{"compound": "AlGa5P2As4", "space_group": "C2/m", "method": "GFN1-xTB (tight binding)", "remark": "doubtful: the cell and its end members may not have kept one structure", "energy of mixing from Al3PAs2 and Ga3PAs2 in the Immm structure [meV/atom]": -22.01}